Simulation summary

tetragonal Ni$_5$AsTe$_2$ (I4/mmm) was studied in HSE06+D3(BJ), where its calculated band gap equals 0.00 eV.